r2SCAN predicts that the (2 1 1) surface of triiron silicide (Fe$_3$Si) (Pm$\bar{3}$m, no. 221) has a surface energy of 2.27 J/m².
r2SCAN predicts that the (01-12) surface of Sr3HfGe2O9 (P-3m1) has a surface energy of 1.11 J/m².
r2SCAN+rVV10 gives the (12$\bar{3}$0) surface of AcAt$_3$ (P6$_3$/m, no. 176) (remark: perhaps lowered by a distortion) a surface energy of 0.19 J/m².
r2SCAN gives the (1 0 1) surface of lithium imide (Li$_2$NH) (Pnma, no. 62) a surface energy of 0.53 J/m².
r2SCAN gives the (0 1 1) surface of Sr$_3$LaZnRuO$_8$ (Amm2, no. 38) a surface energy of 0.93 J/m².
r2SCAN gives the (1 0 1) surface of triphylite (lithium iron phosphate) a surface energy of 0.70 J/m².
r2SCAN gives the (1 0 1) surface of Ru$_2$RhGe$_3$ (P2$_1$2$_1$2$_1$, no. 19) a surface energy of 1.56 J/m².
r2SCAN gives the (311) surface of ScZrOs2 (Fm-3m) a surface energy of 2.49 J/m².
r2SCAN gives the (0001) surface of NaY2Al7C7 (P63/mmc) a surface energy of 0.74 J/m².
r2SCAN gives the (0 0 1) surface of magnesium sulfide (MgS) (P4mm, no. 99) (remark: may be polar) a surface energy of 0.62 J/m².
r2SCAN predicts that the (1 1 0) surface of HfGe$_2$N$_4$ (P4$_1$22, no. 91) has a surface energy of 1.41 J/m².
r2SCAN+rVV10 predicts that the (11$\bar{2}$0) surface of ordered Mg$_{0.8}$Zn$_{0.2}$Se (R3m, no. 160) has a surface energy of 0.60 J/m².
r2SCAN+rVV10 predicts that the (0 1 1) surface of Li$_3$Al$_5$Te$_8$ (P1, no. 1) has a surface energy of 0.46 J/m².
r2SCAN predicts that the (100) surface of ScNb2Al3 (Cmmm) has a surface energy of 1.65 J/m².
r2SCAN predicts that the (0001) surface of NaTi$_2$TaN$_4$ (R3m, no. 160) has a surface energy of 1.09 J/m².
r2SCAN predicts that the (1 1 0) surface of aluminum antimonide (AlSb) has a surface energy of 0.65 J/m².